Formula	Functional	Remark	Result
R-3m CdCN2(01-12) on P3221 SiO2(10-10)	r2SCAN+rVV10	-	shortest interfacial contact distance 1.75 angstrom
NiGe(001) deposited on CuInTe2(110)	r2SCAN+rVV10	this method failed a lab check: work of separation	ideal work of separation 1.08 J m⁻²